We ran PBEsol at r²SCAN's lattice on the Si_Hf–Si_Hf center in HfSiO4 in I41/amd (charge +2, C1 symmetry, local vibrational mode: the 3rd highest of 4 found about its light atoms, in a phonon gap) (remark: its lab check passed, but had no case like this; further local modes may be missing) and found that its vibrational frequency in the harmonic approximation is 719 cm⁻¹.
When the third transition state in the aqueous cleavage of the B-O bond of B(OH)2-OSi(OH)3 (a cluster model of borosilicate glass) by acid hydrolysis with H3O⁺ (2 further explicit waters, etchant at 1 mol/L, associative path; at this point: B-O breaks and H transfer) is calculated with B3LYP-D4/C-PCM, the B-O bond distance (bond to the leaving group) is 1.702 angstrom and the magnitude of the unstable-mode frequency is 366 cm⁻¹.
When double-layer MoSSe with AbA BcB stacking order and Se-terminated outer surfaces (planes Se, Mo, S, S, Mo, Se) (biaxial strain of -2%, stacking sequence read from the bottom up, capital letters denote anions) is calculated with optB86b-vdW (remark: not checked against measurements), the ΔV (top vacuum − bottom vacuum) is -66.2 mV, the rigid-layer shear (C) mode frequency is 19.6 cm⁻¹, the interlayer breathing mode frequency in the rigid-layer approximation is 32.4 cm⁻¹, the E_VB(K) − E_(VB−1)(K) is 68 meV and the ΔV (electrostatic potential averaged over atomic sites, top layer − bottom layer) is -64.2 mV.
When [Hf(C5H7O2)2(OH)2(H2O)](aq) (pentagonal bipyramidal, singlet, ligand bound by 4 carbonyl O; ligand, in any protonation state: acetylacetonate) is calculated with B3LYP-D4/C-PCM with no outer waters, the shortest bond length from Hf to the ligand's carbonyl O is 2.153 Å, the longest bond length from Hf to the ligand's carbonyl O is 2.230 Å, the length of the shortest Hf–OH bond is 2.023 angstrom, the longest Hf–O(hydroxo) distance is 2.064 angstrom and the Hf–OH2 bond length is 2.347 angstrom.